SrCa₃Ir [C2/m, no. 12] by r²SCAN => stiffness matrix element C46 -1.5 GPa